RPBE predicts that Ru/Co(0001) (single Ru adatom, 0.25 ML I) (remark: the same calculation in r2SCAN+rVV10 missed its lab check on metal adatoms; the added element's arrangement is assumed) has an energy change on adsorbing an isolated atom on the surface (negative if bound) of -4.233 eV.
r2SCAN+rVV10 gives a single V adatom on Cu(110) (remark: this method missed its lab check on metal adatoms; the adatom is metastable, as it's lower once it enters or rearranges the surface) an energy change on adsorbing an isolated atom on the surface (negative if bound) of -3.486 eV.